Simulation summary

## InAl4AsSb4 (I-4), under 1 GPa
r²SCAN+rVV10 results
direction-averaged hole mass m_h (harmonic mean): 0.203 mₑ

## C11H12FIN4O3 (P1), under 2 GPa
vdW-DF3-opt1 results
direction-averaged hole mass m_h (harmonic mean): 1.914 mₑ